When Cr2Mn3Al (space group P4/mmm, No. 123) is calculated with r2SCAN, the ΔEf is 0.14 eV atom⁻¹.
We ran r2SCAN on In5GaN3As3 (space group P3m1, No. 156) and found that its mean atomic volume is 17.0 Å³ per atom.